First-principles data

compound  space group  system  theory  remark  result
DyPS4  I41/acd, #142  interstitial S  HSE06  4f levels left out  (2+/0) defect level above the top of the valence band 0.88 eV; (2+/0) defect level below the bottom of the conduction band 2.33 eV; (0/2−) defect level above the top of the valence band 2.51 eV; (0/2−) defect level below the bottom of the conduction band 0.70 eV
Ca8AsP3I4  R-3m  La on Ca's site, site 6c at 0 0 0.27  r2SCAN+rVV10 with HSE06 band edges  further charges may be stable  N_unpaired (q = +1) 0.00; N_unpaired (q = 0) 1
baddeleyite (O2Zr)  -  pair made of a substitutional Y impurity at the Zr site and a substitutional C impurity at the O site  HSE06  -  defect magnetic moment μ in the q = +3 state 0 μB; defect magnetic moment μ in the q = +2 state 1 μB; defect magnetic moment μ in the q = 0 state 1 μB; defect magnetic moment μ in the q = -1 state 0 μB; defect magnetic moment μ in the q = -3 state 0 μB
ilmenite-type GeMnO3  R-3, #148  vacancy-mediated O self-diffusion, ion charge: -2, path: the easiest  HSE06 on a learned potential's paths  -  migration energy barrier 0.71 eV
chalcopyrite As2GeMg  -  Mg antisite on the Ge site  r2SCAN with HSE06 band edges  further charges may be stable  (−/2−) defect level above the top of the valence band 0.49 eV; (−/2−) defect level below the bottom of the conduction band 1.02 eV
aluminum nitride AlN  -  pair made of an Al vacancy and a substitutional Y impurity at the Al site  r2SCAN  Y_Al–v_Al can rearrange into a lower defect; v_Al can rearrange into a lower defect  binding energy (Y_{Al}^{0} + V_{Al}^{0} -> (Y_{Al}–V_{Al})^{0}, isolated defects minus complex) 0.18 eV; binding energy (Y_{Al}^{0} + V_{Al}^{-} -> (Y_{Al}–V_{Al})^{-}, isolated defects minus complex) 0.51 eV; binding energy (Y_{Al}^{0} + V_{Al}^{2-} -> (Y_{Al}–V_{Al})^{2-}, isolated defects minus complex) 0.66 eV; binding energy (Y_{Al}^{0} + V_{Al}^{3-} -> (Y_{Al}–V_{Al})^{3-}, isolated defects minus complex) 0.64 eV
NaBa3TaO6  R-3c  Ba vacancy, in the growth that favours it most  r2SCAN with HSE06 band edges  -  formation energy at the VBM for charge state +2 2.68 eV; formation energy at the VBM for charge state +1 2.68 eV; formation energy at the VBM for charge state -1 4.25 eV; formation energy at the VBM for charge state -2 5.55 eV
Bi3Al5O12  Ia-3d  interstitial Al  r2SCAN with HSE06 band edges  further charges may be stable  (3+/+) defect level above the top of the valence band 3.07 eV; (3+/+) defect level below the bottom of the conduction band 1.29 eV
RbTmO2  R-3m  Zr on Tm's site  r2SCAN with HSE06 band edges  further charges may be stable  free-to-bound emission linewidth at 300 K (hole capture in charge state 0) 0.63 eV
zirconium molybdenum germanide ZrMoGe  Pnma, #62  (210) face, Ge-terminated, with Zr beneath  r2SCAN  -  mean tensile surface stress (τ11 + τ22)/2 1.8 N/m
potassium chloride KCl  -  vacancy-mediated K self-diffusion, charge state -1  HSE06  -  migration energy for a nearest-neighbour jump of 4.45 Å 0.65 eV
PS4Sb  P-1, #2  substitutional Te impurity at the Sb site, Wyckoff position 2i (0.14, 0.98, 0.34), at the chemical potential limit that most favours the defect  r2SCAN+rVV10 with HSE06 band edges  -  formation energy with the Fermi level at midgap 0.42 eV
I2O6S  C2/c, #15  Li interstitial defect  r2SCAN+rVV10 with HSE06 band edges  further charges may be stable  N_unpaired (q = +1) 0.00; N_unpaired (q = 0) 1
In0.938Rh0.062N  P63mc  random alloy  r2SCAN  -  formation energy 0.00 eV atom⁻¹
La3Zn3Ge2SbO14  P321  (10-10) surface, ending in O over La  r2SCAN  -  mean tensile surface stress (τ11 + τ22)/2 -0.4 N/m
cristobalite-like GeSe2  I-42d, #122  substitutional As impurity at the Se site, in the growth regime where the defect forms most readily  r2SCAN+rVV10 with HSE06 band edges  -  formation energy with the Fermi level at midgap 0.95 eV
A15 AuTi3  -  neutral Au vacancy, Au-rich regime  r2SCAN  -  energy of formation 4.59 eV
thiospinel CuS4Zr2  -  (111) face, Cu-terminated, with 4 S beneath  r2SCAN  -  electron work function 5.35 eV
bismuth tantalum oxide BiTa7O19  P-6c2, #188  H interstitial defect  HSE06  -  (+/−) defect level above the top of the valence band 3.74 eV; (+/−) defect level below the bottom of the conduction band 0.67 eV
indium nitride InN  -  (11-20) face, InN-terminated, with InN beneath  r2SCAN  -  mean tensile surface stress (τ11 + τ22)/2 -0.4 N/m
lanthanum vanadium oxide LaV3O9  P21/m, #11  neutral O vacancy, Wyck. 4f, frac. coords [0.28, 0.11, 0.78], O-rich regime  r2SCAN  -  energy of formation 3.22 eV
magnesium palladium platinum oxide MgPd2PtO6  Cmmm, #65  Pt vacancy, equilibrated with the crystal's decomposition phases  r2SCAN with HSE06 band edges  -  formation energy with the Fermi level at midgap 1.83 eV
marcasite LiO2  Pnnm, #58  (001) face, terminated by half a layer of LiO2, with LiO2 beneath  r2SCAN  -  change in distance of the outermost O atoms from the slab midplane on relaxation -0.05 Å; change in distance of the outermost Li atoms from the slab midplane on relaxation -0.21 Å
monoclinic HfO2  P21/c, #14  pair made of a substitutional Si impurity at the Hf site and a substitutional Mg impurity at the Hf site  r2SCAN  -  metastable (−/2−) defect level above the top of the valence band 0.69 eV
wurtz-stannite Cu2MnS4Si  -  (010) face, terminated by 2 S, with 2 Cu beneath  r2SCAN  -  mean tensile surface stress (τ11 + τ22)/2 0.2 N/m
zinc-blende GaAs  F-43m  interstitial Ru  DD-RSH-CAM  -  (2+/+) defect level above the top of the valence band 0.26 eV; (2+/+) defect level below the bottom of the conduction band 1.27 eV
indium phosphide InP  -  pair made of a H interstitial defect and a substitutional C impurity at the P site  HSE06  -  defect magnetic moment μ in the q = 0 state 0 μB
ordered Hf0.5Zr0.5O2  Pc, #7  pair made of a substitutional Sc impurity at the Hf site and a substitutional La impurity at the Zr site, ordered alloy structure  HSE06  the host may rearrange around La_Zr–Sc_Hf(+2); shallow levels aren't counted  maximum stable charge 2 e
Sr2Pt4Al3Sn  P-4m2  (001) surface, ending in half a plane of Sr over Pt  r2SCAN  -  electron work function 2.46 eV
lanthanum magnesium zinc phosphide LaMg2ZnP3  P63/mmc, #194  (10-12) face, terminated by half a layer of P, with Mg beneath, from the bulk band edges  r2SCAN  -  EA 3.92 eV
BiSe3Si  R-3, #148  (0001) face, terminated by 3 Se, with Si beneath, from the bulk band edges  r2SCAN+rVV10  -  EA 4.36 eV
calcium silver oxide CaAg2O4  I41/a, #88  Ag antisite on the Ca site, equilibrated with the crystal's decomposition phases  r2SCAN with HSE06 band edges  -  formation energy with the Fermi level at midgap 1.54 eV